Computed values

Compound	Space group	Theory	Result
K₂W₃O₉(TeO₃)	#14	r²SCAN+SOC	valence spin splitting 0.00 meV; valence spin splitting coefficient α 0.00 eV Å; conduction spin splitting 0.00 meV; conduction spin splitting coefficient α 0.00 eV Å
Ni₂Fe₃P₆TeO₂₄	#146	r²SCAN+U	electron density of states mass 1.2 m_e; effective density of conduction states at 300 K 3.4e+19 per cm³; distance to the next conduction band of its spin 1.52 eV; distance to the conduction bottom of the other spin 1.61 eV; hole mass 8.8 m_e; hole density of states mass 6.1 m_e
Ca-Pd-Au compound Ca₈PdAu₂	#8	DFT-r2SCAN	electrons per atom (filled shells, Pd 4d) 9.7; band centre from the Fermi level (filled shells, Pd 4d) -3.00 eV; electrons per atom (filled shells, Au 5d) 9.8; band centre from the Fermi level (filled shells, Au 5d) -4.87 eV
Rb2LiNpS4	P2/m	r²SCAN+rVV10	computed band gap 0.86 eV
La-Co-In-Sn compound La₂CoInSn	#123	DFT-r2SCAN	mean Bader basin volume (La) 24.3 Å³; mean Bader basin volume (Co) 16.9 Å³; mean Bader basin volume (In) 26.6 Å³; mean Bader basin volume (Sn) 42.9 Å³
Mg-Rh-Al compound Mg₅Rh₆Al	#71	DFT-r2SCAN	volume 14.4 Å³ per atom
Rb₃PbNp₃Se₈ (rubidium lead neptunium selenide)	#166	r²SCAN+rVV10	mean Bader charge (Rb) 0.81 e; mean Bader charge (Pb) 0.92 e; mean Bader charge (Np) 1.88 e; mean Bader charge (Se) -1.12 e
RbSrScF₆ (rubidium strontium scandium fluoride)	#74	DFT-HSE06	computed band gap 8.33 eV
Pd-Au-In compound Pd₄AuIn	#12	DFT-r2SCAN	colour CIELAB (L*) 80; colour CIELAB (a*) 2; colour CIELAB (b*) 5; colour CIELAB (C*) 5
Ba₂LaOsO₆ (barium lanthanum osmium oxide)	#225	DFT-r2SCAN	sizes of spin moments (with spin-orbit coupling, Os) 1.30 μB
Cs₂CoTiS₄ (cesium cobalt titanium sulfide)	#70	r²SCAN+rVV10	nearest neighbours (Ti–S) 2.26 Å; nearest neighbours (Co–S) 2.28 Å; nearest neighbours (Cs–S) 3.59 Å
Hf3GeP2	Immm	DFT-r2SCAN	wavelength (dip in reflectance) 650 nm; reflectance (dip in reflectance) 40 %
AgCoF₄ (silver cobalt fluoride)	#14	r²SCAN+U	electron mass (normal to the bc plane) 3.3 m_e; electron mass (along b) 5.1 m_e; electron mass (along c) 37 m_e
La₂HgS₄ (lanthanum mercury sulfide)	#12	r²SCAN+rVV10	mean Bader basin volume (La) 21.2 Å³; mean Bader basin volume (Hg) 29.8 Å³; mean Bader basin volume (S) 30.3 Å³
Sr3In2Ge2	Immm	DFT-r2SCAN	quadrupole coupling size (Ge) 24.1 MHz; highest NQR line (Ge) 4.02 MHz
Na₃AgGe (sodium silver germanide)	#63	DFT-r2SCAN	interband onset 0.44 eV; plasmonic quality −ε1/ε2 at 633 nm 0.14; sunlight absorbed by an opaque piece 51 %; daylight through a 10 nm film 28 %; width of hyperbolic range 0.06 eV; mean interband ε2 from 800 to 2500 nm 11